Computed values

Crystal	Case	Theory	Remark	Result
amorphous In-Zn oxide (In:Zn = 1:3)	O atom (bonded to 1 In and 3 Zn; 3.41 Å from the defect) at an O vacancy (charge +2; the missing O was bonded to 4 Zn; nearest metals Zn at 2.4 Å, Zn at 2.5 Å, Zn at 2.6 Å, Zn at 2.6 Å and Zn at 3.3 Å)	r²SCAN	such values missed their lab check; a learned potential made the glass; includes a lasting rearrangement of the glass	nuclear quadrupole coupling constant C_Q of ¹⁷O 2.80 MHz; electric-field-gradient (EFG) asymmetry η 0.12
amorphous InGaZnO$_{4}$ quenched at 270 K/ps	O atom (bonded to 3 In and 1 Zn; 2.51 Å from the defect) at an O vacancy (charge +2; the missing O was bonded to 1 In, 1 Ga and 1 Zn; nearest metals Ga at 1.7 Å, Zn at 2.4 Å, In at 2.9 Å, Zn at 3.1 Å and In at 3.6 Å)	LAK on r2SCAN geometries	such values missed their lab check; a learned potential made the glass; the structure isn't a minimum in HSE06; the sign means little, as η is near 1	nuclear quadrupole coupling constant C_Q of ¹⁷O 2.24 MHz
amorphous multicomponent oxide with In, Ga and Zn cations in a mole ratio of 5:1:6	O atom (bonded to 2 In and 2 Zn; 2.98 Å from the defect) at an O vacancy (charge +2; the missing O was bonded to 3 In and 1 Zn; nearest metals In at 2.4 Å, In at 2.5 Å, Zn at 2.7 Å, In at 2.9 Å and Zn at 3.1 Å)	r²SCAN	such values missed their lab check; a learned potential made the glass	nuclear quadrupole coupling constant C_Q of ¹⁷O -2.28 MHz; electric-field-gradient (EFG) asymmetry η 0.49
amorphous multicomponent oxide with In, Ga and Zn cations in a mole ratio of 4:1:1	O atom (bonded to 3 In; 2.81 Å from the defect) at interstitial H (charge -1; as H on metal; nearest metals In at 1.8 Å, In at 2.0 Å, In at 2.4 Å, In at 3.2 Å and In at 3.6 Å)	LAK on r2SCAN geometries	such values missed their lab check; a learned potential made the glass; the structure isn't a minimum in HSE06; usually not the lowest form at this charge; includes a lasting rearrangement of the glass	nuclear quadrupole coupling constant C_Q of ¹⁷O 4.41 MHz